DFT results

When an As_Ge center (site 8 of 9) in ordered Ge₀.₅₆₂₅Si₀.₄₃₇₅ in Cm, monoclinic (1 in 18) is calculated with HSE06 (remark: doubtful: it includes the strain energy of another functional's geometry), the substitution energy E_sub is 0.70 eV.

When As substituting for Al (13-fold site) in Ti6Ir7Al16 in Fm-3m (1 in 16) is calculated with MACE-MPA-0 (machine-learned potential), the substitution energy E_sub is 1.39 eV.